Calculated properties

| Compound | Space group | Method | E_form [eV per atom] |
|---|---|---|---|
| GaTeI | No. 58 | optB86b-vdW | -0.39 |